| crystal | symmetry | system | theory | remark | result | expt. |
|---|---|---|---|---|---|---|
| CrAl3 | I4/mmm | - | PBEsol | - | density of states within about 0.4 eV of the Fermi level 0.464 states/eV per atom; largest spin moment on one atom 1.798 μB | - |
| Pt3Au2 | P-3m1, #164 | - | WC | - | density of states within about 0.2 eV of the Fermi level 1.010 states/eV per atom | - |
| Ca4PbO5 | I4/m, #87 | - | PBEsol | without LO-TO splitting | highest zone-center phonon 408 cm-1 | - |
| Mg6IrAg2 | P-3m1, #164 | on the lattice of Mg6IrRh2 | r²SCAN | - | mean distance to the nearest neighbour 2.683 Å; mean distance from the Ag site to its 14 nearest neighbours 2.952 Å | - |
| CaAuB | P-6m2, #187 | - | N12 | without LO-TO splitting | highest zone-center phonon 381 cm-1 | - |
| Ti2MoAlN2 | Imm2, #44 | at 16 GPa | r²SCAN | - | volume 11.2 Å³/atom | - |
| ZnLaCoAl2 | P4/mmm, #123 | - | r²SCAN | - | density 5.551 g/cm³; mean distance to the nearest neighbour 2.459 Å; lattice constant a 4.517 Å; lattice constant c 4.651 Å; mean distance from the Zn site to its 2 nearest neighbours 2.325 Å | - |
| Cr6PdPtN2 | Fm-3m, #225 | - | MACE-MPA-0 (machine-learned potential) | - | volume 11.2 Å³/atom | - |
| ZrV2O4 | Imma, #74 | - | r²SCAN | - | magnetic moment 0.00 μB/atom | - |
| In3GaGe4O14 | R-3m, #166 | - | PBEsol | - | volume 10.3 Å³/atom | - |
| Nb2CuC | R-3m, #166 | - | SevenNet-0 (machine-learned potential) | - | volume 14.2 Å³/atom | - |
| TiSnSe4 | C2/m, #12 | +2.4% biaxial strain in the (100) plane | r²SCAN+D3(BJ) | without LO-TO splitting | highest zone-center phonon 270 cm-1 | - |
| CuSn2 | Fm-3m, #225 | - | r²SCAN | - | volume 22.1 Å³/atom | - |
| Pt2Zn5Au | I4/mmm, #139 | - | r²SCAN+rVV10+SOC | doubtful: it includes the strain energy of another functional's geometry | energy of mixing from PtAu3 and PtZn3 in the P4/mmm structure -146.2 meV/atom | - |
| RbCrS2 | R3m, #160 | +2% biaxial strain in the (10-10) plane | PBEsol | - | magnetic moment 0.75 μB/atom | - |
| Na4ZnSb2 | R-3m, #166 | - | PET-OMAD-S (machine-learned potential) | - | elastic constant C11 33.04 GPa; elastic constant C12 8.11 GPa; elastic constant C13 7.36 GPa; elastic constant C33 40.93 GPa; elastic constant C44 -0.46 GPa | - |
| Y2Au2Ga | Cmmm, #65 | - | HSEsol | - | calculated band gap 0.00 eV | - |
| ZnSnTe2 | R-3m, #166 | - | BEEF-vdW | - | volume 29.2 Å³/atom | - |
| CdZnGa4O8 | R3m, #160 | - | PET-MAD-S 1.6 (machine-learned potential) | - | shear modulus (Hill average) 58.20 GPa; Young's modulus (Hill average) 157.6 GPa; elastic constant C11 278.6 GPa; elastic constant C12 138.1 GPa; elastic constant C13 124.0 GPa; elastic constant C33 291.2 GPa | - |
| Ge2BiSbSe5 | Cm | +1% uniaxial strain along [100], other dimensions held | SevenNet-0 (machine-learned potential) | without LO-TO splitting | highest zone-center phonon 177 cm-1 | - |
| Al2Ga2SnSb2Te | C2, #5 | - | PBEsol | - | hole mass (harmonic mean over directions) 0.154 m_e; highest zone-centre vibration of the computed cell 321.2 cm⁻¹; energy of mixing from Ga4SnSb2Te and Al4SnSb2Te in the I-42m structure 1.380 meV/atom | - |
| LuAg2In | I4/mmm, #139 | - | LDA+U | - | volume 18.9 Å³/atom | - |
| HfZr2Co3Zn3In3 | Imm2, #44 | +1.5% biaxial strain in the (001) plane, other dimensions held | PET-MAD-S 1.6 (machine-learned potential) | without LO-TO splitting | highest zone-center phonon 217 cm-1 | - |
| Heusler TiCo2Al | Fm-3m | - | r²SCAN | - | magnetic moment 0.25 μB/atom | saturation moment per atom = 0.185 μB (L2_1 Heusler) |